Simulation summary

Calculations on Y3PdAl5 [P-62m] with SCAN+rVV10 yield a formation enthalpy of -0.76 eV atom⁻¹. With HSE06, we obtain for Ni4SnZr [#216] (remark: doubtful: it includes the strain energy of another functional's geometry) a formation enthalpy of -0.33 eV atom⁻¹. Calculations on InTiZr [#194] with r²SCAN yield a formation enthalpy of -0.29 eV atom⁻¹. Calculations on ordered CdSe0.25Te0.75 [#25] with N12 yield a formation enthalpy of -0.41 eV atom⁻¹. With PBEsol, we obtain for KLiS2Sn [#12] a formation enthalpy of -0.97 eV atom⁻¹. Calculations on Cd3S5SeZn3 [#156] with PET-OMAD-S (machine-learned potential) yield a formation enthalpy of -0.68 eV atom⁻¹. Calculations on Au2GeS2Se2Zn [#5] with r2SCAN+D3(BJ) (remark: doubtful: it includes the strain energy of another functional's geometry) yield a formation enthalpy of -0.38 eV atom⁻¹. Calculations on Ba3MgO [#221] with HSE06 (remark: doubtful: it includes the strain energy of another functional's geometry) yield a formation enthalpy of -1.03 eV atom⁻¹.